DFT results

transition-state theory on r2SCAN+rVV10 run on amorphous-phase Al2O3, θ(F) = 7.2 nm⁻², ligand transfer F* + Al(C2H5)3 → C2H5* + AlF(C2H5)2, which hands C2H5 to a top Al atom (originally bonded to 2 O and 2 F), periodic surface cell, 1.11 nm² in area (remark: this method missed its lab check on barriers; a higher saddle may lie on the way; one patch of a glass that a learned potential made; the products lie above the transition state; the surface is metastable, as it has a lower form) finished: log10 of the kinetic constant in s⁻¹ for the adsorbed molecule passing over the barrier at 150 °C = 5.5, log10 of the kinetic constant in s⁻¹ for the adsorbed molecule passing over the barrier at 250 °C = 6.8, log10 of the kinetic constant in s⁻¹ for the adsorbed molecule passing over the barrier at 350 °C = 7.7
transition-state theory on ωB97M-V//r2SCAN+rVV10 run on AlN(10-10) surface with every top-layer Al capped by one OH and every top-layer N capped by one H, reaction O-H* + Ti(NMe2)4 → O-Ti(NMe2)3* + HNMe2 (first ligand exchange), slab model with a 0.93 nm² lateral cell (remark: r2SCAN+rVV10 missed its lab check on barriers; a lower path may exist) finished: log10[k(100 °C)/s⁻¹], starting from the adsorbed state = 9.5, log10[k(200 °C)/s⁻¹], starting from the adsorbed state = 10.0, log10[k(300 °C)/s⁻¹], starting from the adsorbed state = 10.4, log10[k(400 °C)/s⁻¹], starting from the adsorbed state = 10.6
transition-state theory on rev-vdW-DF2//r2SCAN+rVV10 run on α-cristobalite SiO2(101) slab with 4.9 single Si–OH groups per square nanometer of surface, reaction Si-O-H* + GaMe3 → Si-O-GaMe2* + CH4 (next cycle's ligand exchange; following O-H* + SiCl4 → O-SiCl3* + HCl and then O-SiCl3* + H2O → O-SiCl2(OH)* + HCl and then O-SiCl2(OH)* + H2O → O-SiCl(OH)2* + HCl and then O-SiCl(OH)2* + H2O → O-Si(OH)3* + HCl; the grafted Si is bonded to one O of the surface), simulation box cross-sectional area: 1.63 nm2 (remark: r2SCAN+rVV10 missed its lab check on barriers) finished: base-10 log of the elementary-step rate constant, in s⁻¹, from the adsorbed initial state at 300 °C = 7.7, base-10 log of the elementary-step rate constant, in s⁻¹, from the adsorbed initial state at 400 °C = 8.5
transition-state theory on rev-vdW-DF2//r2SCAN+rVV10 run on hydroxylated (-111) surface of monoclinic HfO2, bearing 2.3 terminal and 2.3 bridging OH groups per square nanometre, reaction Co(CO)3(NO) → Co(CO)2(NO)* + CO (neutral ligand's displacement), slab model with a 1.31 nm² lateral cell (remark: not checked against measurements; a higher saddle may lie on the way; a more strongly bound state lies off this path; the products lie above the transition state) finished: log10[k(100 °C)/s⁻¹], starting from the adsorbed state = 0.1, log10[k(200 °C)/s⁻¹], starting from the adsorbed state = 2.9, log10[k(300 °C)/s⁻¹], starting from the adsorbed state = 4.7, log10[k(400 °C)/s⁻¹], starting from the adsorbed state = 6.0
transition-state theory on RPBE//r2SCAN+rVV10 run on otherwise clean Ge(001)-2×1, reaction GeCl3* → GeCl2* + Cl* (decomposition of an adsorbed fragment; the group's Cl moves to a surface Ge atom that is two bonds from its site, and its Ge atom bonds to a surface Ge atom that is two bonds from its site) at the two atoms of one dimer (Ge-GeCl3 and Ge-Cl), 2.56 nm² cell (remark: r2SCAN+rVV10 missed its lab check on barriers; a higher saddle may lie on the way; a state with two lone dangling bonds may have a lower, spin-polarized form; other bonds change too) finished: log10 of k in 1/s for the activated step at a temperature of 300 °C = 7.0, log10 of k in 1/s for the activated step at a temperature of 400 °C = 7.9, log10 of k in 1/s for the activated step at a temperature of 500 °C = 8.6
transition-state theory on HSE06-D3(BJ)//r2SCAN+rVV10 run on Si(100)-(2×1), with one NH2 and one H on each dimer, and every NH2 on the same side of the row, etch step (*Si)2(*SiH)Si(NH2) + HCl(g) → (*Si)2SiCl(NH2) + *SiH2 (HCl breaking the Si-Si dimer bond), 1.18 nm² cell (remark: r2SCAN+rVV10 missed its lab check on barriers; a higher saddle may lie on the way; a proton is already shared or passed in the adsorbed state) finished: log base 10 of the per-second reaction rate constant of the adsorbed species at 25 °C = -11.3, log base 10 of the per-second reaction rate constant of the adsorbed species at 250 °C = -0.6, log base 10 of the per-second reaction rate constant of the adsorbed species at 600 °C = 5.2
transition-state theory on rev-vdW-DF2//r2SCAN+rVV10 run on H-covered Si(001)-2×1, reaction GaCH3(g) + H* → GaH(CH3)* (insertion in a surface bond) at a surface Ge atom next to Ge, 2.36 nm² cell (remark: not checked against measurements) finished: base-10 log of the elementary-step rate constant, in s⁻¹, from the adsorbed initial state at 800 °C = 9.2, base-10 log of the elementary-step rate constant, in s⁻¹, from the adsorbed initial state at 1000 °C = 9.6
transition-state theory on RPBE//r2SCAN+rVV10 run on beta-Si3N4 (0001) surface, 6.0 NH2/nm² + 6.0 NH/nm², reaction N-WCl4* + N2H4 → N-WCl3(NHNH2)* + HCl (co-reactant's ligand exchange; following N-H* + WCl5 → N-WCl4* + HCl; the grafted W is bonded to one N of the surface; one surface proton has also moved), slab model with a 1.50 nm² lateral cell (remark: r2SCAN+rVV10 missed its lab check on barriers; a lower path may exist; this method's largest rise lies between other states) finished: log10[k(400 °C)/s⁻¹], starting from the adsorbed state = 6.6
transition-state theory on r2SCAN+rVV10 run on bare bixbyite In2O3(111), etch step Cl2(g) → Cl (on 1 In and 1 O) + Cl (on 2 In), with the surface's In-O parted (Cl2 breaking its Cl-Cl bond), 1.78 nm² cell (remark: not checked against measurements; a barrierless path may exist; a lower path may exist) finished: log base 10 of the per-second reaction rate constant of the adsorbed species at 25 °C = 10.7, log base 10 of the per-second reaction rate constant of the adsorbed species at 250 °C = 11.2, log base 10 of the per-second reaction rate constant of the adsorbed species at 600 °C = 11.4
transition-state theory on RPBE//r2SCAN+rVV10 run on bare wz-ZnO(10-10) surface, reaction ZnEt* → Zn* + Et* (further dissociation; following ZnEt2 → ZnEt* + Et*; the grafted Zn is bonded to one O of the surface), slab model with a 1.34 nm² lateral cell (remark: not checked against measurements; a lower path may exist) finished: log10 of k in 1/s for the activated step at a temperature of 100 °C = -12.9, log10 of k in 1/s for the activated step at a temperature of 200 °C = -7.5, log10 of k in 1/s for the activated step at a temperature of 300 °C = -4.0, log10 of k in 1/s for the activated step at a temperature of 400 °C = -1.5